Computed values

When CoPS [Pmn21] (+2% uniaxial strain along [100]) is calculated with DFT-r2SCAN, the min. optical phonon freq. at Γ (imag. as negative) is 202.2 cm^-1.